Calculated properties

SrBeS2 (space group I-42d, No. 122) was studied in HSE, where its calculated Eg equals 3.60 eV.
ZnInAl2AsSe4 (space group P1, No. 1) was studied in HSE, where its calculated smallest direct band-gap energy Eg,dir equals 2.66 eV and its calculated Eg^SOC equals 2.55 eV.
Within HSE, Ca3Sc4O9 (space group Amm2) is found to have a calculated Eg of 4.48 eV.
Within G₀W₀@r²SCAN (with r²SCAN's spin-orbit coupling added), Mg9Zn3As4Te6 (space group P3m1, No. 156) is found to have a smallest direct bandgap in single-shot GW (G₀W₀) with spin–orbit effects of 1.66 eV and a calculated G0W0+SOC direct–fundamental gap difference of 0.18 eV.
Within r²SCAN, Ag32Cu15Ge2O4(PO4)15 (space group P1) is found to have a total magnetic moment per atom of 0.00 μB/atom.
Within r²SCAN+rVV10, Ga2Al2Ge9SiO26 (space group P-1, No. 2) is found to have a total magnetic moment per atom of 0.00 μB/atom.
Within r²SCAN, AcAu (space group Cmcm) is found to have a V/N of 30.6 A^3/atom.
Within r²SCAN, CuPd2Te2 (space group C2, No. 5) is found to have a V/N of 21.0 A^3/atom.